DFT results

MgAg5Ga (P4/mmm, no. 123) was studied in r²SCAN, where its Fermi-level density of states equals 0.30 per eV per atom.
CsCuAm2Se4 (Cmcm, no. 63) was studied in r2SCAN+rVV10, where its Fermi-level density of states equals 0.62 per eV per atom.
GdGa2 (P6/mmm, no. 191) was studied in r²SCAN, where its Fermi-level density of states equals 0.36 per eV per atom.
Within r²SCAN, La6CoRu (R-3) is found to have a Fermi-level density of states of 0.89 per eV per atom.
Zr7In (Fm-3m, no. 225) was studied in r²SCAN, where its Fermi-level density of states equals 1.22 per eV per atom.
Within r²SCAN, Ba3Ag2Si2 (C2/m) is found to have a Fermi-level density of states of 0.67 per eV per atom.
Within r2SCAN+rVV10, Eu3Si2As4 (P21/c, no. 14) is found to have a Fermi-level density of states of 0.35 per eV per atom.
Ca2NiPt3Ge4 (P-4m2, no. 115) was studied in r²SCAN, where its Fermi-level density of states equals 0.46 per eV per atom.